Task: estimate the r2SCAN result for a Si dangling bond (backed by three C) with added H near the interface of SiO2 on 4H-SiC(11-20) (0.8 Å into the 4H-SiC from interface 1) (remark: one site in one model; this method missed its lab check).
Answer: equilibrium Si-H bond length, charge state 0 1.475 Å, harmonic Si-H bond-stretching frequency, q = 0 2265 cm⁻¹, Si-H stretch wavenumber with anharmonic correction, charge 0 2200 cm⁻¹, harmonic Si–deuterium stretch wavenumber, q = 0 1629 cm⁻¹ and Si-D stretch frequency including anharmonicity, defect charge 0 1596 cm⁻¹

Q: What does LAK give for LuZn3 (Pnma) (r2SCAN structure, axes b < a < c)?
A: The ρ₀λ product along a (constant mean free path approximation) is 14.8 ×10⁻¹⁶ Ω m², the ρ₀λ product along b (constant mean free path approximation) is 12.9 ×10⁻¹⁶ Ω m², the ρ₀λ product along c (constant mean free path approximation) is 25.0 ×10⁻¹⁶ Ω m² and the ρλ (constant λ, from direction-averaged σ) is 16.2 ×10⁻¹⁶ Ω m².

Q: What does LDA on r2SCAN+rVV10 geometries give for wurtzite Al0.750Yb0.250N, 180° domain wall, (11-20) wall plane (armchair-type inversion domain boundary, one disorder realization with 240 sites) (remark: not checked against measurements)?
A: The domain wall energy is 254 mJ/m² and the mean areal energy barrier for flat-wall motion over one step is 183 mJ/m².

Task: estimate the r2SCAN on r2SCAN+rVV10 geometries result for a Cl atom (in BClH2N; bonded to B) of the adsorbed product of the step O-BCl2* + NH3 → O-BCl(NH2)* + HCl (earlier: BCl3 binds at O-H and loses Cl as HCl) on α-cristobalite SiO2(101) with 4.9 Q³ silanols/nm² (coverage = 0.61/nm2) (remark: the product may have lower forms).
Answer: atoms-in-molecules (AIM) charge on Cl in the ground state -0.73 e, Bader charge on Cl in the core-hole state, including the charge of the hole 0.06 e and adsorbate Bader electron gain in the core-hole state (overstates charge transfer) 0.13

Task: estimate the LC-ωPBE-D3(BJ)/SMD//B3LYP-D4 result for the reaction H2O + InCl2(SbH2)(H2O) → InCl2(OH)(H2O) + SbH3 in aqueous solution (purely implicit solvation in pure water, undissociated molecules at 1 M) (remark: checked against only a few measurements).
Answer: free energy of reaction ΔGr (T = 25 °C) 59.5 kJ mol⁻¹

Q: What does ωB97M(2) with measured sublimation enthalpies and rev-vdW-DF2's formation energy of the solid give for the reaction Ni(EtCp)2(g) + 3 AlH(CH3)2(g) → NiAl(s) + 2 Al(CH3)3(g) + 2 cyclo[C(CHCH3)CHCHCHCH](g) + 5/2 H2(g) (remark: the same calculation in ωB97M-V missed its lab check)?
A: The reaction enthalpy ΔH at T = 298 K is -0.06 eV.

Q: What does scalar-relativistic r2SCAN give for an isolated pair of neutral Fe and Sr atoms (lowest electronic state found, relative to the separate atoms) (remark: not checked against measurements)?
A: The interaction energy at a separation of 0.6 Å is 906.0 eV, the interaction energy at a separation of 0.7 Å is 528.3 eV, the interaction energy at a separation of 0.8 Å is 300.2 eV, the interaction energy at a separation of 0.9 Å is 173.9 eV, the interaction energy at a separation of 1 Å is 103.9 eV and the interaction energy at a separation of 1.1 Å is 63.48 eV.

Task: estimate the ωB97M-V/C-PCM//B3LYP-D4 result for aqueous Ge–O bond hydrolysis in the SiGe oxide cluster model Ge(OH)3-OSi(OH)3 (3 additional explicit water molecules, pure water, associative mechanism) (remark: this method missed its lab check; the change with temperature is unreliable).
Answer: log10 of the per-bond transition state theory rate in s⁻¹ at 80 °C in pure H2O 2.7 and log10 of the per-bond transition state theory rate in s⁻¹ at 160 °C in pure H2O 2.5

Q: What does transition-state theory on optB88-vdW//r2SCAN+rVV10 give for the reaction O-H* + Ru(tmm)(CO)3 → O-Ru(CO)3(tmm·H)* (Ru(tmm)(CO)3 = tricarbonyl(trimethylenemethane)ruthenium) at a full inhibitor layer of (dimethylamino)trimethylsilane (bound by SiMe3(NMe2) + H* → SiC3H9* + C2H7N; 2.5 per nm²) on amorphous HfO2 with 6.7 OH per nm² (1.19 nm² cell, gas at 10 Pa) (remark: not checked against measurements; from a constrained structure, not a true saddle; one patch of a glass that a learned potential made; the product can fall back, so it assumes a further step that takes 1 s; with estimated vibrations)?
A: The log10 of net reaction events per site per second at 150 °C, disregarding competing reactions is -19.6, the log10 of net reaction events per site per second at 250 °C, disregarding competing reactions is -18.6 and the log10 of net reaction events per site per second at 350 °C, disregarding competing reactions is -18.0.

Task: estimate the scalar-relativistic r2SCAN result for a neutral F atom interacting with a neutral Rb atom in vacuum (spin-polarized (unrestricted), lowest state found).
Answer: ⟨S²⟩ at 0.15 Å 2.00, ⟨S²⟩ at 0.2 Å 2.00, ⟨S²⟩ at 0.25 Å 2.00, ⟨S²⟩ at 0.3 Å 2.00, ⟨S²⟩ at 0.35 Å 0.00 and ⟨S²⟩ at 0.4 Å 0.00

Q: What does HISS give for a peroxy linkage formed by self-trapped holes (charge state +2) in an amorphous oxide of In and Ga in the atomic ratio 1:1 (on atoms within a few Å of an O site at the VBM, initial O–In bond lengths 2.04, 2.10 and 2.11 Å) (remark: a learned potential made the glass; not checked against measurements, and a related check on crystals missed; a single hole may be bound too weakly; one site in one model)?
A: The effective correlation energy U_eff is -0.02 eV.

Task: estimate the RPBE//r2SCAN+rVV10 result for the reaction HfCl3* → HfCl2* + Cl* (further dissociation; following HfCl4 → HfCl3* + Cl*; the grafted Hf is bonded to three O of the surface) on amorphous InGaZnO4 with no terminating surface groups (slab area 1.16 nm² per cell) (remark: not checked against measurements; one patch of a glass that a learned potential made; other bonds change too).
Answer: barrier height ΔE‡ 0.23 eV and Ea,rev 0.06 eV

Q: What does ωB97M-V without VV10//ωB97X-D3(BJ) give for gaseous FeMe2 (name: dimethyliron)?
A: The dipole moment μ is 0.30 D.

Task: estimate the PBE0-D3(BJ)/SMD//B3LYP-D4 with no outer waters result for the aqueous conversion of [Ta(C2O4)(OH)4]⁻ (distorted octahedral, singlet, ligand bound by 2 carboxyl O) to [Ta(C2O4)(OH)4(H2O)]⁻ (pentagonal bipyramidal, singlet, ligand bound by 2 carboxyl O) (balanced by liquid water; ligand, in any protonation state: oxalate) (remark: not checked against measurements).
Answer: ΔG° at 25 °C 33.1 kJ mol⁻¹

Task: estimate the HSE06 on r2SCAN geometries result for a Zn atom (bonded to 4 O; 2.85 Å from the defect) at interstitial H (charge -1; as H on metal; nearest metals Zn at 1.6 Å, In at 2.0 Å, In at 2.4 Å, Zn at 2.8 Å and Ga at 3.7 Å) in amorphous In-Ga-Zn-O (In:Ga:Zn = 2:1:1) (remark: such values missed their lab check; a learned potential made the glass; usually not the lowest form at this charge; includes a lasting rearrangement of the glass).
Answer: ⁶⁷Zn C_Q 20.7 MHz

Task: estimate the PBEsol + dilute-defect thermodynamics result for Si_Ti in Ti5Si3 (P63/mcm) (crystallographic position 6g, occupied by Ti in the ideal crystal) (remark: not checked against measurements).
Answer: E_f,eff (low T, stoichiometric composition) 4.04 eV

Task: estimate the r2SCAN+rVV10 result for one NO molecule in carbon-bridged OSG (SiCOH) with bridging CH2:O = 1:3 (model Si32C16O48H32) (at one cell's bottleneck, in a ring of 7 Si, 1 C and 6 O atoms, centred 2.06 Å from the nearest atom of the undisturbed glass, closest contact O to H 2.13 Å, at the transition state) (remark: the glass is a bond-switching model; the search can miss sites where the gas takes an electron or reacts).
Answer: net molecular charge (Bader) -0.03 e, fraction of the free-molecule spin retained on the molecule 0.96, molecular bond distance d_mol 1.162 Å, largest single-atom displacement of the glass network 1.19 Å and glass-network distortion energy ΔE_dist 0.44 eV

Task: estimate the r2SCAN-D4//ωB97X-D3(BJ) result for the reaction MoOClBr(g) + e⁻ → MoOCl⁻(g) + Br(g) (remark: not checked against measurements; a ground state's spin is unsure).
Answer: Eth (thermochemical, 0 K) 2.60 eV

Q: What does HSE06-D3(BJ)//r2SCAN+rVV10 with a ωB97M-V cluster correction give for the etch step (*Si)GeBr3 + HF(g) → *SiH + GeBr3F(g) (HF breaking the last Ge-Si back bond) on Si(111) with every top Si atom bearing a single H (1.15 nm^2 surface supercell) (remark: r2SCAN+rVV10 missed its lab check on barriers; a lower path may exist)?
A: The intrinsic barrier from the adsorbed state is 2.67 eV, the TS energy relative to separated reactants is 2.45 eV and the backward barrier from the adsorbed product state is 2.36 eV.

Q: What does r2SCAN give for an O atom (bonded to 1 In, 1 Ga and 1 Zn; 3.98 Å from the defect) at an O vacancy (charge +2; the missing O was bonded to 3 Ga; nearest metals Ga at 2.5 Å, Ga at 2.6 Å, Ga at 2.8 Å, Zn at 3.5 Å and Ga at 3.6 Å) in amorphous In-Ga-Zn-O (In:Ga:Zn = 1:2:1) (remark: not checked against measurements; a learned potential made the glass; includes a lasting rearrangement of the glass; without the cell's charged background, about 0.2 eV higher per unit of positive charge; with the core hole its sign may differ)?
A: The initial-state O 1s core-level shift (CLS) from the mean O binding energy in the defect-free film is -0.31 eV and the initial-state chemical shift of the O 1s XPS binding energy from the same atom's defect-free value is -0.20 eV.

Task: estimate the a collision-limit estimate on ωB97M(2)//PBE0-D3(BJ) result for the gas-phase reaction Ta(NtBu)(NMe2)3 → Ta(NtBu)(NMe2)2 + NMe2 (remark: not checked against measurements).
Answer: log10 of the upper-bound first-order rate constant (s⁻¹) in the high-pressure limit at 200 °C -22.1, log10 of the upper-bound first-order rate constant (s⁻¹) in the high-pressure limit at 300 °C -14.6 and log10 of the upper-bound first-order rate constant (s⁻¹) in the high-pressure limit at 400 °C -9.4

Task: estimate the r2SCAN+rVV10//rev-vdW-DF2 result for the RuF5 adsorbate on Ru(0001) (remark: the same calculation in rev-vdW-DF2 missed its lab check).
Answer: Ead (negative = bound) -4.91 eV and formation energy relative to Ru(s), HF(g) and H2(g) -0.87 eV

Q: What does ωB97M-V//ωB97X-D3(BJ) give for gaseous ICl (name: iodine monochloride)?
A: The I 5p character of the orbital vacated on vertical ionization is 78 %, the Cl 3p character of the orbital vacated on vertical ionization is 21 % and the rms radius of the hole orbital for vertical ionization is 1.7 Å.

Q: What does transition-state theory on ωB97M-V//r2SCAN+rVV10 give for (1-ethyl-1,4-cyclohexadiene)(ethylbenzene)ruthenium adsorbed on OH- and NH-terminated β-Si3N4(0001) (6.0 OH/nm², 6.0 NH/nm²) (simulation cell cross-section 1.50 nm²) (remark: not checked against measurements; the slab has a lower form)?
A: The Arrhenius activation energy Ea,des for desorption of the intact molecule, T = 250 °C is 0.90 eV, the log10 of the molecular desorption rate constant in s⁻¹ at 150 °C is 7.6, the log10 of the molecular desorption rate constant in s⁻¹ at 250 °C is 9.7, the log10 of the molecular desorption rate constant in s⁻¹ at 350 °C is 11.1 and the log10 of the molecular desorption rate constant in s⁻¹ at 450 °C is 12.1.